Calculated properties

[r²SCAN] Nb2AuAl in I4/mmm: formation energy = -0.37 eV/atom
[PBEsol] tetragonal B1 Li1 Se2 in No. 122: mean electron effective mass = 0.40 m_e
[r²SCAN] CsCl-type TiRu, +0.75% uniaxial strain along [111]: calculated band gap = 0.00 eV; vs experiment: unstrained TiRu (B2, Pm-3m): band gap = 0 eV (a metal, no gap)
[r²SCAN] MgHg4STe4 in I-4m2: volume = 33.2 Å³/atom